Computed values

Within SOGGA, Co-site Rh (11-fold site) in CaCo6As4 (P-6m2) (1 in 18) is found to have a substitution energy E_sub of -0.32 eV.
Al-site Cd in beta-silver aluminum oxide (1 in 8) was studied in PBEsol, where its substitution energy E_sub equals 6.65 eV.
Pb-site Sn (site 3 of 4) in MgPb7Se8 (P-1) (1 in 14) was studied in HSE06 (remark: doubtful: it includes the strain energy of another functional's geometry), where its substitution energy E_sub equals 0.43 eV.
Within PBEsol, Ag-site Cu in chalcopyrite AIS (I-42d) (1 in 8) is found to have a substitution energy E_sub of -0.21 eV.
Sb-site P in CoZnSb (F-43m) (1 in 8) was studied in rMS-RPBEl (remark: doubtful: it includes the strain energy of another functional's geometry), where its substitution energy E_sub equals 0.08 eV.
Within MACE-MPA-0 (machine-learned potential), Hg-site Ag in ordered Mg0.75Hg0.25Se (Pmn21) (1 in 4) is found to have a substitution energy E_sub of 0.29 eV.
Pb substituting for Sb in TiNb2Sb (P42/mmc) (1 in 8) was studied in MACE-MPA-0 (machine-learned potential), where its substitution energy E_sub equals 1.25 eV.
Rh-site Au (site 1 of 2) in Ti6Rh7Al16 (Fm-3m) (1 in 7) was studied in r2SCAN, where its substitution energy E_sub equals 1.04 eV.
Within PBEsol, S-site As (site 1 of 2) in Cs2Ni3S4 (P63/mmc) (1 in 16) (remark: doubtful) is found to have a substitution energy E_sub of 1.38 eV.
Within r2SCAN+SOC, Al-site Zn (12-fold site) in Ti2Co3Al3 (P4mm) (1 in 12) is found to have a substitution energy E_sub of 0.41 eV.
Within PBEsol, Ag-site Nb (site 2 of 2) in Ag3PSe4 (Pmn21) (1 in 12) is found to have a substitution energy E_sub of 0.07 eV.
Within PBEsol, Ga-site Zn in TaRuRhGa (I-4m2) (1 in 8) is found to have a substitution energy E_sub of 0.37 eV.